Calculated properties

| Crystal | Space group | System | Theory | Remark | Result |
|---|---|---|---|---|---|
| protonolysis reaction W(OH)₃Cl₂(g) + H₂O(g) → W(OH)₄Cl(g) + HCl(g) | - | - | PW6B95-D3(BJ)//ωB97X-D3(BJ) | the same calculation in ωB97M-V missed its lab check on activation energies; the saddle lies below the separated products; a structure keeps a stray imaginary mode; strong spin-orbit coupling is left out | enthalpy barrier at 298 K with respect to the free reactants on the doublet potential energy surface 15.3 kJ/mol |
| ferroelectric orthorhombic (Pca2_1) Hf₀.₅Zr₀.₅O₂ with 1.56% uncompensated oxygen vacancies (per O site) | - | (111) film, biaxial strain ε = -2%, one quasi-random cation arrangement in a Hf₁₆Zr₁₆O₆₃ cell | r2SCAN+rVV10 | - | mean Bader net atomic charge on oxygen -1.35 e |
| cubic tantalum carbide (TaC) | #225 | freestanding NW (wire axis ∥ [110], D = 0.79 nm), Ta₇C₇ per period, 14 atoms in total | PBEsol on rescaled r2SCAN geometries | this method missed its lab check on elements' work functions | work function Φ 4.39 eV |
| rutile (titanium dioxide) | - | point defect Ni_Ti, charge +2, spin 1, about Cs symmetry, nucleus: O with 1 Ni at 1.85 Å and 2 Ti at 1.95 to 1.98 Å, 2.79 Å from the atom with the most spin, mean of 2 alike | DD-PBE0 on HSE06 geometries | a lower, rearranged state exists; the ground state is unsure | ¹⁷O hyperfine coupling (A_xx + A_yy + A_zz)/3 1.98 MHz; anisotropic ¹⁷O hyperfine coupling constant b (A∥ = a + 2b) 1.98 MHz; C_Q(¹⁷O) -7.51 MHz; net unpaired spin inside the atomic Voronoi polyhedron -0.011 electrons |
| C impurity at the Σ5 (310)[001] symmetric tilt grain boundary in face-centered cubic Au | - | best interstitial site found, one segregated atom per 0.54 nm² of boundary plane | r²SCAN | this method missed its lab check | segregation energy with respect to the interstitial solute in bulk Au (negative if bound) -0.88 eV |
| protonolysis reaction IrF₆(g) + PH₃(g) → Ir(PH₂)F₅(g) + HF(g) | - | - | transition-state theory with Eckart tunneling on PBE0-D3(BJ)//ωB97X-D3(BJ) | the same calculation in ωB97M-V missed its lab check on rates; needs a change of spin, so may be far slower; a path in another spin may be far faster; strong spin-orbit coupling is left out | decadic logarithm of the limiting high-pressure rate constant k_∞ in cm³ molecule⁻¹ s⁻¹ at 100 °C on the quartet potential energy surface -15.9; decadic logarithm of the limiting high-pressure rate constant k_∞ in cm³ molecule⁻¹ s⁻¹ at 200 °C on the quartet potential energy surface -14.7; decadic logarithm of the limiting high-pressure rate constant k_∞ in cm³ molecule⁻¹ s⁻¹ at 300 °C on the quartet potential energy surface -14.0; decadic logarithm of the limiting high-pressure rate constant k_∞ in cm³ molecule⁻¹ s⁻¹ at 400 °C on the quartet potential energy surface -13.4 |
| aqueous reaction CH3C(O)OOH + Si(OH)3(Si(OH)3) → CH3COOH + Si(OH)3(OSi(OH)3) | - | pure water as a continuum only, non-dissociated solutes at 1 mol/L | PBE0-D3(BJ)/SMD//B3LYP-D4 | checked against only a few measurements | ΔG of reaction (25 °C) -565.5 kJ/mol |
| germanium (Ge) | - | point defect Tiᵢ, at the measured lattice, charge +2, spin 1, about C3v symmetry, nucleus: Ge with 4 Ge at 2.44 to 2.52 Å and 1 Ti at 2.92 Å, 2.92 Å from the atom with the most spin, mean of 3 alike | HSE | the isotropic part lacks core polarization | ⁷³Ge hyperfine principal value A_1 (ordered by increasing magnitude) 0.44 MHz; principal HFCC A(⁷³Ge), intermediate in magnitude 0.72 MHz; germanium-73 hyperfine interaction along the principal axis of strongest coupling -5.20 MHz |
| gaseous MoOCl(NEtMe) | - | name: chloro(ethylmethylamido)oxomolybdenum | binary-encounter-Bethe (BEB) theory on G0W0 levels//ωB97X-D3(BJ) | not checked against measurements; a ground state's spin is unsure | peak total electron-impact ionisation cross-section 21.3 Å²; incident electron energy at maximum ionization cross section 75 eV |
| amorphous In-Ga-Zn oxide (In:Ga:Zn = 3:2:1) | - | O atom (bonded to 2 In and 1 Ga at 1.82 to 2.36 Å), defect-free, quenched sample 7 | r²SCAN | such values missed their lab check; a learned potential made the glass | ¹⁷O quadrupole coupling constant (C_Q) 5.93 MHz; asymmetry η_Q of the quadrupole coupling tensor 0.65 |
| In-vacancy defect near the interface of pseudomorphically strained In₀.₅Ga₀.₅As on InP(001) | - | 8.1 Å inside the In₀.₅Ga₀.₅As layer from interface no. 1, 4-fold As coordination | TASK | one site in one model; the same calculation in HSE06 missed its lab check | energy of the -2/-3 transition level relative to the valence-band edge of In₀.₅Ga₀.₅As 0.57 eV |
| a shorted capacitor of polar (Pca21) Hf0.5Zr0.5O2 (001) between Mo(110) electrodes | - | 8 cation planes thick, ordered alloy, bcc Mo strained to fit the film, abrupt single-domain model, polarization counted from cubic fluorite, with Ru in place of the metal of the electrode's first plane at its top interface, polarized away from the top interface | HSE06 band edges on the r2SCAN+rVV10 line-up | this method missed its lab check | n-type SBH (polarization away from the interface) 2.30 eV; Φ_n (P pointing toward the interface) 1.91 eV; p-type Schottky barrier with polarisation pointing away from the interface 3.45 eV; φ_Bp at the interface where P points from the film into the electrode 3.84 eV |
| bixbyite In2O3 | Ia-3 | interstitial Si, charge +4, no free-carrier scattering, 1e20 defects/cm³ | PBEsol (partly with r2SCAN force constants) + T-matrix and Boltzmann transport | the same calculation in r2SCAN missed its lab check on dopants that give free carriers; the defect's scattering is probably a little low | lattice contribution to the thermal conductivity at 200 K 11.3 W m⁻¹ K⁻¹; lattice contribution to the thermal conductivity at 400 K 6.44 W m⁻¹ K⁻¹; lattice contribution to the thermal conductivity at 600 K 4.75 W m⁻¹ K⁻¹ |
| aluminum nitride (AlN) | - | point defect W_Al, spin magnetic moments of 3 and 4 μB in charge states 0 and -1, respectively | HISS | the spin is unsure | mass-weighted atomic displacement between the relaxed 0 and -1 charge states 2.77 amu^½ Å; maximum displacement of any atom between the q = 0 and q = -1 geometries 0.18 Å |
| P42/nmc-phase ZrO₂ whose cation sites are 12.5% Ga and whose O sites are 3.12% vacant, the vacancies compensating the dopant | - | epitaxially strained to the (111) plane of the polar phase at 0% biaxial strain, in its own lowest-energy orientation, single Zr₂₈Ga₄O₆₂ SQS | r²SCAN | not checked against measurements; the tetragonal cell is distorted, and is tetragonal only on average | shortest axis of the pseudocubic unit cell 5.082 Å; intermediate pseudocubic lattice parameter 5.110 Å; longest pseudocubic lattice parameter 5.206 Å |
| (0001) face of alpha-quartz SiO₂ bearing 9.7 geminal silanols per square nanometer | - | etch step (*O)2SiF2 + HCl(g) + H2O(g) → (*O)SiClF2 + *OH + H2O(g) (HCl breaking the Si-O back bond, with H2O as the proton's relay), A_cell = 1.44 nm² | rev-vdW-DF2//r2SCAN+rVV10 | not checked against measurements; a proton is already shared or passed in the adsorbed state | combined adsorption energy E_ads of both molecules in the pre-reaction complex (negative if favourable) -1.12 eV |